rhombohedral Au$_{6}$PdBa$_{2}$Si (space group R$\bar{3}$m), neutral native barium interstitial, 30-atom cell, μ$_{i}$ = μ$_{i}$(pure element)
functional: PET-OMAD-S (machine-learned potential)
defect formation energy: 0.15 eV

trigonal Zn$_{2}$CdS$_{2}$Te (space group P3m1), neutral sulfur monovacancy (next to 1 Cd and 3 Zn), 24-atom cell, μ$_{i}$ = μ$_{i}$(pure element)
functional: r2SCAN+D4
defect formation energy: 3.55 eV

Cd3Zn4S7 (space group Cm), neutral Cd vacancy (site 1 of 3), 28-atom cell, from the pure elements
functional: PET-OMat-S (machine-learned potential)
defect formation energy: 3.79 eV

Pb4SSeTe2 (space group Pm), neutral Pb vacancy (next to 1 S), 32-atom cell, from the pure elements
functional: DFT (PBEsol)
remark: doubtful
defect formation energy: 1.43 eV

triclinic AgPS$_{4}$ (space group P$\bar{1}$), neutral sulfur monovacancy (site 2 of 4), 36-atom cell, μ$_{i}$ = μ$_{i}$(pure element)
functional: rVV10
defect formation energy: 0.83 eV

monoclinic Sn$_{3}$HfS$_{5}$Se$_{3}$ (space group Pm), neutral sulfur monovacancy (site 2 of 5), 36-atom cell, μ$_{i}$ = μ$_{i}$(pure element)
functional: rVV10
defect formation energy: 2.27 eV

monoclinic SnMnCa$_{2}$Se$_{4}$ (space group P2/m), neutral selenium monovacancy (next to 3 Ca, 2 Mn and 1 Sn), 32-atom cell, μ$_{i}$ = μ$_{i}$(pure element)
functional: r2SCAN meta-GGA
defect formation energy: 3.92 eV

Cd3HgS4 (space group P1), neutral Cd vacancy (site 4 of 6), 32-atom cell, from the pure elements
functional: PET-OMat-S (machine-learned potential)
defect formation energy: 3.74 eV

RbAg2FeV2O8 (space group P-3), neutral Fe interstitial, 42-atom cell, from the pure elements
functional: DFT (PBEsol)
remark: not the ground state
defect formation energy: 1.48 eV

tetragonal AlMo$_{2}$W (space group P4$_{2}$/mmc), neutral oxygen interstitial, 32-atom cell, μ$_{i}$ = μ$_{i}$(pure element)
functional: DFT (PBEsol)
defect formation energy: 0.19 eV

tetragonal ordered KLiSe$_{0.5}$Te$_{0.5}$ (space group P4mm), neutral selenium monovacancy, 48-atom cell, μ$_{i}$ = μ$_{i}$(pure element)
functional: DFT (PBEsol)
defect formation energy: 4.33 eV

Y2MnSnO6 (space group R3), neutral O vacancy (site 2 of 2), 40-atom cell, from the pure elements
functional: optB88-vdW
remark: doubtful: it includes the strain energy of another functional's geometry
defect formation energy: 5.13 eV